Computed values

Q: What does r2SCAN give for BiW2S4Cl2F [P1]?
A: The shear modulus is 13 GPa and the Young's modulus is 33 GPa.

Q: What does r2SCAN+U give for Y4Cu2O9 [P-421c, No. 114]?
A: The shear modulus is 72 GPa and the Young's modulus is 184 GPa.

Task: estimate the r2SCAN+U+rVV10 result for Ag2MnTeO6 [Imma].
Answer: shear modulus 79 GPa and Young's modulus 202 GPa

Task: estimate the r2SCAN result for NiRu2Al3 [Pmma, No. 51].
Answer: shear modulus 126 GPa and Young's modulus 313 GPa

Q: What does r2SCAN+rVV10 give for Cs2LiAlAsP [Cmce, No. 64]?
A: The shear modulus is 20 GPa and the Young's modulus is 47 GPa.

Task: estimate the r2SCAN result for YCuZn [Pnma, No. 62].
Answer: shear modulus 18 GPa and Young's modulus 51 GPa

Task: estimate the r2SCAN result for CoIr3Be4 [Im-3m, No. 229].
Answer: shear modulus 120 GPa and Young's modulus 308 GPa

Task: estimate the r2SCAN result for Ni6Au3Ga2 [P-1, No. 2].
Answer: shear modulus 37 GPa and Young's modulus 102 GPa

Q: What does r2SCAN give for Mg15Hf16WN32 [Pmm2, No. 25]?
A: The shear modulus is 161 GPa and the Young's modulus is 385 GPa.

Task: estimate the r2SCAN result for Al2SeS [R3m].
Answer: shear modulus 15 GPa and Young's modulus 37 GPa

Q: What does r2SCAN give for V3Pd22In7 [Cmmm, No. 65]?
A: The shear modulus is 51 GPa and the Young's modulus is 139 GPa.

Task: estimate the r2SCAN result for Li4NiSn4O12 [I212121, No. 24].
Answer: shear modulus 56 GPa and Young's modulus 142 GPa

Task: estimate the r2SCAN result for ThScCu4 [F-43m, No. 216].
Answer: shear modulus 43 GPa and Young's modulus 114 GPa

Q: What does r2SCAN give for B8SbAs7 [F-43m, No. 216]?
A: The shear modulus is 128 GPa and the Young's modulus is 291 GPa.

Q: What does r2SCAN give for LiBaAs [P63/mmc]?
A: The shear modulus is 29 GPa and the Young's modulus is 70 GPa.

Task: estimate the r2SCAN result for Sc4V6C9 [C2/m, No. 12].
Answer: shear modulus 151 GPa and Young's modulus 368 GPa